Simulation summary

- Cs2SiP2 in Ibam: r2SCAN+rVV10 static dielectric constant κ 9.1
- ScAgZnAsP in P3m1: DFT (PBE) D_calc 5.67 g/cm^3, energy above the convex hull of competing phases 100 meV atom⁻¹, E_coh per atom 3.41 eV atom⁻¹
- RbReSiN4 in P6_3: HSE06 hybrid DFT calculated smallest valence-to-conduction band separation at the same k-point 3.15 eV, calculated energy gap including spin-orbit interaction 2.96 eV
- Y4BCF4 in P-3m1: r2SCAN meta-GGA net transport spin polarization along the majority-spin direction 0.0 %, minimum plasma energy ħω_p over all directions 0.04 eV, highest Drude plasma frequency along any direction 3.20 eV, resistivity–mean free path product 35.4 10⁻¹⁶ Ω m², minimum ρλ over the transport axes 23.6 10⁻¹⁶ Ω m², vF (rms) 4.91 10⁵ m/s